Calculations on rhombohedral B5P2AsSb2 (#160) (R3m order with 25% unlike pairs) with HSE06 hybrid DFT yield a V/N of 14.4 Å³ per atom.
Calculations on monoclinic Mo5Ni (#12) with HSE06 hybrid DFT (remark: doubtful: it includes the strain energy of another functional's geometry) yield a formation energy per atom of 0.35 eV per atom.
Calculations on tetragonal Ni5CuSi4 (#123) with r2SCAN meta-GGA yield an electronic density of states near the Fermi level (within about 0.2 eV) of 0.321 states/eV per atom.
Calculations on orthorhombic BaMn2NP (#63) with MACE-MPA-0 (machine-learned potential) (remark: not the ground state) yield a V/N of 15.9 Å³ per atom.
Calculations on rhombohedral KLa2NbO6 (#146) with HSE06+BSE (remark: doubtful) yield a binding energy of the first direct exciton of 1.265 eV, a lowest bright exciton energy of 4.575 eV, an onset energy of strong light absorption (abs. coeff. 10/μm) of 4.522 eV, a power reflection coefficient at 589 nm of 12.54 % and a refractive index at 589 nm of 2.096.
With MACE-MPA-0 (machine-learned potential), we obtain for orthorhombic Co2Zn2AlSn (#38) a V/N of 16.1 Å³ per atom.
Calculations on cubic TiFeNiAl (#216) with DFT (PBEsol) yield an incompressibility of 189 GPa.
With MACE-MPA-0 (machine-learned potential), we obtain for orthorhombic SrCaPd2O6 (#38) a V/N of 12.2 Å³ per atom.